| Crystal | Space group | Case | Functional | Remark | Result |
|---|---|---|---|---|---|
| NbSi₂ | #180 | self-supporting film (orientation (0001), thickness 1.76 nm), 8 atomic layers | PBEsol on rescaled r2SCAN geometries | this method missed its lab check on elements' work functions | work function 4.07 eV |
| AuAl₂ | #225 | self-supporting film (orientation (110), thickness 1.7 nm), 8 atomic layers | PBEsol on rescaled r2SCAN geometries | this method missed its lab check on elements' work functions | work function 4.60 eV |
| initially unpassivated HfN(100) with fluorine adsorbed to an areal density of 19.6 atoms/nm² | - | 0.81 nm² cell | rev-vdW-DF2//r2SCAN+rVV10 | a rebuilt layer, which a real surface needn't reach; the slab may be too thin | work function Φ 7.22 eV; Φ(modified) − Φ(unmodified) 4.38 eV |
| Al₃Ir | #194 | self-supporting film (orientation (0001), thickness 0.39 nm), 3 atomic layers, both faces Al-terminated and cut 1.32 Å above the next Al/Ir layer | PBEsol on rescaled r2SCAN geometries | this method missed its lab check on elements' work functions; run without spin, though it may be magnetic | work function 3.47 eV |